Formula & Space group & Case & Theory & Remark & Surface energy [J/m²] \\
\hline
ordered ZnSe0.5S0.5(001) & I-42d & - & r²SCAN & - & 0.7 \\
Y2AsO & Pmmn & (001) surface & r²SCAN+rVV10 & - & 1.1 \\
LaIr2As2 & P4/nmm & (103) surface & r²SCAN+rVV10 & - & 1.3 \\
MnFe2Co3(110) & P4/mmm & - & r²SCAN & - & 2.7 \\
Mg2Co3Si(02-21) & R-3m & - & r²SCAN & - & 1.9 \\
LiSrYS3 & Pnma & (101) surface & r²SCAN & - & 0.5 \\
InSiO3(0001) & P-31m & - & r²SCAN & - & 1.3 \\
SmFe4Co(21-32) & P-6m2 & - & r²SCAN & - & 2.0 \\
FeCo4Al3(110) & P4/mmm & - & RPBE & - & 2.0 \\
Co3Ga2Ge2(01-15) & R-3m & without spin polarization & r²SCAN+rVV10 & - & 1.5 \\
Na2Zn2O3(102) & P4_32_12 & - & r²SCAN & - & 0.9 \\
Sc3TlN(310) & Pm-3m & - & r²SCAN & - & 1.7 \\
Rb2SiS3(110) & C2/m & - & r²SCAN+rVV10 & perhaps lowered by a distortion & 0.3 \\
SrAgSb & P63/mmc & (10-13) surface & r²SCAN & - & 0.7 \\
AgAl3Sb2Te2 & P-4m2 & (001) surface & r²SCAN & - & 0.3 \\
NdCu4Ag(211) & F-43m & - & r²SCAN & - & 1.4 \\
Cr3RhN(100) & Pm-3m & - & r²SCAN & - & 1.9 \\
Al2HfO5(110) & Cmcm & - & r²SCAN & - & 1.3 \\
Mg15Cd8ZnTe8Se16(11-1) & P1 & - & r²SCAN & - & 0.4 \\
NaPd6As4(10-12) & P-6m2 & - & r²SCAN & - & 0.8 \\
MgZr3Ni8(02-21) & R3m & without spin polarization & r²SCAN & - & 2.2 \\
AlB2-type ZrB2 & P6/mmm & (10-12) surface & LDA & - & 3.9 \\
Ba2ZnTeO6 & R-3m & (01-12) surface & r²SCAN & - & 0.8 \\
Sc2CoIr5B2(310) & P4/mbm & without spin polarization & r²SCAN & - & 2.6 \\
BeSiAsP(010) & Cc & - & r²SCAN+rVV10 & - & 1.2 \\
Sc3ZrO(201) & Cm & - & r²SCAN & - & 1.5 \\
Ba4Mg(CN2)4F2(010) & P2_1/c & - & r²SCAN & - & 0.7 \\
Mn9Ga7(201) & P4mm & - & r²SCAN & - & 1.4 \\
TiTaN2(001) & P4/mmm & - & r²SCAN+rVV10 & - & 1.8 \\
Ni2Ga & P63/mmc & (11-21) surface, no spin & r²SCAN & - & 2.0 \\
CdGa4P4S(11-23) & R3m & - & r²SCAN & may be polar & 1.0 \\
TiSn4O10 & P-1 & (-112) surface & r²SCAN & - & 1.2 \\